At the r2SCAN+rVV10 level, BuNH2 adsorbed on Si0.5Ge0.5(100)-(2×1), with one H on each dimer atom (undissociated, 0.82 molecules/nm²) (remark: not checked against measurements; one random arrangement of the alloy) shows an electronic adsorption energy ΔE_ads, exothermic negative of -0.41 eV.

According to HSE06-D3//r2SCAN+rVV10, SiHMe3 adsorbed on amorphous SiO2 with 4.1 Si-CH3 per nm² (undissociated, 0.69 molecules/nm²) (remark: not checked against measurements; one small patch, and a learned potential made the glass) has an electronic adsorption energy ΔE_ads, exothermic negative of -0.58 eV.

According to ωB97M-V//r2SCAN+rVV10, WOCl4 on the hydroxylated (0001) face of alpha-phase Al2O3 bearing 15.3 bridging OH nm⁻² (undissociated, 0.73 molecules/nm²) (remark: not checked against measurements; a bond of the surface opens) has an electronic adsorption energy ΔE_ads, exothermic negative of -1.07 eV.

At the ωB97M-V//r2SCAN+rVV10 level, SiMeCl3 adsorbed on fluorinated monoclinic HfO2(-111), with 18.3 F per nm² (undissociated, 0.76 molecules/nm²) (remark: not checked against measurements; the surface is metastable, as it has a lower form) shows an electronic adsorption energy ΔE_ads, exothermic negative of -0.57 eV.

According to r2SCAN+rVV10//rev-vdW-DF2, N2H4/Mo(321) (remark: the same calculation in rev-vdW-DF2 missed its lab check) has an adsorbate binding energy (negative = attractive) of -2.05 eV and a formation energy referenced to gas-phase NH3 and H2 of 0.00 eV.

According to r2SCAN+rVV10//rev-vdW-DF2, N2 adsorbed on Ru(0001) precovered with 9.8 NH per nm² (1.02 nm² cell) (remark: the same calculation in rev-vdW-DF2 missed its lab check on clean surfaces; the layer rearranges into a higher form than its reference, and a lower one may exist) has an adsorbate binding energy (negative = attractive) of -0.58 eV and a ΔΔE_ads vs. clean surface (positive = weaker binding) of 0.26 eV.

According to ωB97M-V//r2SCAN+rVV10, Cl2 adsorbed on H-terminated Si(111), with one H on each top Si atom (undissociated, 0.87 molecules/nm²) (remark: not checked against measurements; at best metastable, as a reacted form is lower in r2SCAN+rVV10) has an electronic adsorption energy ΔE_ads, exothermic negative of -0.14 eV.

According to vdW-DF2, H2O on the TiN(111) surface passivated by a complete layer of NH where the next N layer would be (undissociated, 1.08 molecules/nm²) (remark: not checked against measurements; an idealized termination) has an electronic adsorption energy ΔE_ads, exothermic negative of -0.24 eV.

According to RPBE-D3//r2SCAN+rVV10, HfF4 on mixed F/NH-terminated β-Si3N4(0001), 6.0 F and 6.0 NH per nm² (undissociated, 0.67 molecules/nm²) (remark: not checked against measurements) has an electronic adsorption energy ΔE_ads, exothermic negative of -0.51 eV.

At the ωB97M-V//r2SCAN+rVV10 level, HF adsorbed on OH/H2O-terminated AlN(0001), 3 OH and 1 H2O per 4 top Al atoms (undissociated, 1.00 molecules/nm²) (remark: not checked against measurements; the slab has an unscreened polarization field; the surface is metastable, as it has a lower form; at best metastable, as a reacted form is lower in r2SCAN+rVV10) shows an electronic adsorption energy ΔE_ads, exothermic negative of -0.78 eV.

According to optB88-vdW//rev-vdW-DF2, SiHF3 adsorbed on the Si-terminated (10-11) surface of hexagonal MoSi2 (remark: the same calculation in rev-vdW-DF2 missed its lab check) has an adsorbate binding energy (negative = attractive) of -0.31 eV and a reaction energy to form it from the gases HF, SiH4 and H2 of -4.38 eV.

According to r2SCAN+rVV10//rev-vdW-DF2, Ir(EtCp)(chd) adsorbed on Ir(111) (chd: 1,3-cyclohexadiene) (remark: the same calculation in rev-vdW-DF2 missed its lab check) has an adsorbate binding energy (negative = attractive) of -1.71 eV and a formation energy, ΔE_form, using solid Ir, CH4 gas and H2 gas as references of 14.18 eV.